First-principles data

compound; space group; system; method; remark; result
Al(CH2CHCH2)Cl2* → AlCl2* + CH2CHCH2* on Al-terminated Ni2Al3(10-11); -; -; r2SCAN+rVV10//rev-vdW-DF2; this method puts whole depositions too far uphill; reaction energy (each species adsorbed separately) -0.14 eV
Ge DB backed by three Ge atoms near the Ge(001)/GeO2 interface; -; 1.5 Å into the Ge from interface 2, total charge 0, reaction: Ge-H + H′2 → Ge-H′ + HH′; HISS + transition-state theory with a kT/h prefactor; "one path at one site in one model; more than one step, with one saddle converged; not checked against measurements"; "log10 of the zero-point-corrected forward rate per second (at 125 °C) -14.6; log10 of the zero-point-corrected forward rate per second (at 400 °C) -3.1; log10 of the zero-point-corrected reverse rate per second (at 125 °C) -14.7; log10 of the zero-point-corrected reverse rate per second (at 400 °C) -3.2"
Hf0.75Zr0.25O2 with the monoclinic P21/c structure, Ga acceptors on 12.5% of the cation sublattice, O-site vacancies (3.12%) providing charge compensation; -; fully relaxed, single Hf21Zr7Ga4O62 SQS; r2SCAN+rVV10; -; "mean Born effective charge of Ga 3.46 e; mean Born effective charge of Hf 5.08 e; mean Born effective charge of Zr 5.13 e; mean Born effective charge of O -2.52 e"
atomic N adsorbed on bare Ru(10-10); -; coverage 1.09 per nm²; RPBE; -; shortest bond from adsorbate N to surface Ru 1.92 Å
non-crystalline In–Ga–Zn oxide with [In]:[Ga]:[Zn] = 2:1:1; -; O atom (neighbours Ga at 1.88 Å (which has 4 O), Zn at 1.98 Å (4 O), Zn at 2.15 Å (5 O), In at 2.23 Å (6 O)), melt-quench model no. 8, without defects; r2SCAN ΔSCF; "not checked against measurements; a learned potential made the glass"; core-level O 1s binding-energy shift (relative to its element's mean in the defect-free film) -0.27 eV
HfF4(100); -; ligand transfer F* + HCOOH → HCOO* + HF, which hands HCOO to a top Hf atom (originally bonded to 6 F), 1.52 nm² cell; HSE06-D3(BJ)//r2SCAN+rVV10; not checked against measurements; "adsorption energy before reaction (negative if bound) -1.57 eV; reaction energy (from the separated reactants to the adsorbed products, before desorption) -0.91 eV; reaction energy (from the separated reactants to the separated products, in the surface's lowest form found) -0.47 eV"
interstitial O near the interface of HfO2 on Si(001); -; 0.7 Å into the Si from interface 1, the upper (001) face of Si against HfO2, bonded to 2 Hf + 1 Si at charge 0, bonded to 3 Hf at charge -2; TASK; "one site in one model; shallow levels aren't counted; the defect moves or rebonds away from this site"; stable charge across the gap of Si 0.00 e
subsurface F (interstitial) at stepped Ir(211); -; 4 F adatoms per cell (5.5 nm⁻²), the most weakly bound one moved to its preferred subsurface site no deeper than 2.15 Å while the rest remain adsorbed; RPBE on rescaled rev-vdW-DF2 geometries; "the same calculation in rev-vdW-DF2 missed its lab check on pure metals; a host atom moved far off its site; metastable, as a structure with a displaced host atom lies lower"; energy relative to F on the surface 4.93 eV
inverse spinel Zn2SnO4; P4122, no. 91; La on the Sn site, Δμi = 0 for all elements, relative to the elemental phases; HSE06 hybrid DFT; "a hybrid suits this metal reservoir poorly; not checked against measurements"; "formation energy with Fermi level in mid gap -1.32 eV; most stable charge with Fermi level in mid gap -1 e; formation energy with Fermi level at valence band top (charge +1) -1.21 eV; formation energy with Fermi level at valence band top (charge 0) -0.47 eV; formation energy with Fermi level at valence band top (charge -1) 0.33 eV"
TiSi2; Cmcm, no. 63; argon trapped by the silicon vacancy, symmetry-distinct Si site of lowest energy, 4 Ar–Ti and 8 Ar–Si contacts; r2SCAN+rVV10 on rescaled r2SCAN geometries; "not checked against measurements; the lowest interstitial has a host atom off its site, which may take a high barrier to reach; the small cell strains the interstitial, raising its energy; includes the vacancy's move to another kind of site"; "binding energy of interstitial Ar to the vacancy (positive if they attract, without zero-point energy) 4.69 eV; binding energy of interstitial Ar to the vacancy (positive if they attract, with zero-point energy from r2SCAN) 4.70 eV"
CHCHCCCH adsorbed on the Co/Si-terminated CoSi2(110) surface; -; -; optB88-vdW//rev-vdW-DF2; "the same calculation in rev-vdW-DF2 missed its lab check; the surface itself rearranges"; formation energy (against CH4(g) and H2(g)) 5.93 eV
C; Fd-3m; As on C's site next to Be on C's site, charge 0, spin 1/2, about C3v symmetry, nucleus: C with 4 C at 1.53 to 1.56 Å, 3.73 Å from the atom with the most spin, mean of 3 alike; r2SCAN on HSE06 geometries; -; net spin on the atom (in its Voronoi cell) 0.027 electrons